First-principles data

We ran RPBE on rescaled rev-vdW-DF2 geometries on Ta(110) with one Ta atom 4.6 Å below the surface replaced by I (remark: the same calculation in rev-vdW-DF2 missed its lab check on pure metals) and found that its E$_f$(I_Ta) vs. HI(g) − 0.5 H$_2$(g) and solid Ta is 2.43 eV. We ran RPBE on rescaled rev-vdW-DF2 geometries on substitutional Sn at the Ti site 1.3 Å below the Al-terminated Al$_3$Ti(110) surface (relaxed Sn position: off-site) (remark: the same calculation in rev-vdW-DF2 missed its lab check on pure metals) and found that its formation energy of substitutional Sn on the Ti site (relative to bulk solid α-Sn and Ti) is 1.66 eV and its energy of segregation from the corresponding site 4.0 Å deep to this site (negative if favorable) is -0.65 eV. When Sb in place of one Al atom in the top plane of the Al/Co-terminated CoAl(110) surface is calculated with RPBE on rescaled rev-vdW-DF2 geometries (remark: the same calculation in rev-vdW-DF2 missed its lab check on pure metals), the ΔE for host + SbH$_3$(g) → host with Sb in place of one Al + 3/2 H$_2$(g) + Al(s) is -1.29 eV and the energy of segregation from the corresponding site 4.1 Å deep to this site (negative if favorable) is -2.39 eV. We ran rev-vdW-DF2 on Ta in place of one W atom 1.2 Å below the Si-terminated tetragonal WSi2(112) surface (remark: this method missed its lab check on pure metals) and found that its energy to replace one tungsten atom with tantalum using the elemental solids as reservoirs is -0.26 eV and its energy of segregation from the corresponding site 5.1 Å deep to this site (negative if favorable) is -0.18 eV. When Ti in place of one Ni atom 3.4 Å below the ferromagnetic Ni(100) surface is calculated with BEEF-vdW on rescaled rev-vdW-DF2 geometries (remark: the same calculation in rev-vdW-DF2 missed its lab check on pure metals), the Ti-for-Ni substitutional energy E$_{subst}$ (reference states: pure solid Ti, pure ferromagnetic solid Ni) is -1.44 eV and the energy of segregation from the corresponding site 5.2 Å deep to this site (negative if favorable) is 0.02 eV. When a single Sn-for-Ti substitution 1.3 Å under the Al-terminated (110) face of γ-phase TiAl (indices in the basis of the four-atom cell's lattice vectors) is calculated with rev-vdW-DF2 (remark: this method missed its lab check on pure metals), the formation energy of substitutional Sn on the Ti site (relative to bulk solid α-Sn and Ti) is 0.00 eV and the energy of segregation from the corresponding site 4.2 Å deep to this site (negative if favorable) is -0.85 eV. When Ni/Si-terminated NiSi(111) with one Ni atom 4.0 Å below the surface replaced by Cu (indexed with b < a < c) is calculated with rev-vdW-DF2 (remark: this method missed its lab check on pure metals), the Cu-for-Ni substitutional energy E$_{subst}$ (reference states: pure solid Cu, pure ferromagnetic solid Ni) is 1.25 eV. We ran BEEF-vdW on rescaled rev-vdW-DF2 geometries on Mo substituting for one Ru atom 2.3 Å beneath the stepped Ru(10$\bar{1}$5) surface (remark: the same calculation in rev-vdW-DF2 missed its lab check on pure metals) and found that its energy to replace one ruthenium atom with molybdenum using the elemental solids as reservoirs is -0.58 eV and its energy of segregation from the corresponding site 3.9 Å deep to this site (negative if favorable) is -0.23 eV.